Calculated properties

We ran RPBE//r²SCAN+rVV10 on the etch step (*O)2SiF2 + CHF3(g) → (*O)SiF3 + *OCHF2 (CHF3 breaking the Si-O back bond) on (0001) face of alpha-quartz SiO₂ bearing 9.7 fluorine atoms per square nanometer (in-plane cell area of 1.44 nm²) (remark: not checked against measurements) and found that its adsorption energy before reaction (negative if bound) is 0.12 eV, its reaction energy (from the separated reactants to the product) is 2.40 eV and its reaction energy (from the separated reactants to the product, at the best site found) is 1.78 eV.